DFT results

detailed balance with unit sticking on r²SCAN+rVV10//rev-vdW-DF2 predicts that CH3CH(CH3)NCCH2 adsorbed on Si-terminated CoSi2(111) (remark: the same calculation in rev-vdW-DF2 missed its lab check on binding energies) has a log10 of the desorption rate constant in s⁻¹ (200 °C) of -10.0, a log10 of the desorption rate constant in s⁻¹ (300 °C) of -4.9 and a log10 of the desorption rate constant in s⁻¹ (400 °C) of -1.3.
hybrid DFT (HSE06) predicts that a Na<sub>Ga</sub> center in corundum-type gallium sesquioxide (using elemental reference phases for the atomic chemical potentials) (remark: not checked against measurements) has a formation energy with Fermi level at valence band top (charge -1) of 7.15 eV and a formation energy with Fermi level at valence band top (charge -2) of 8.42 eV.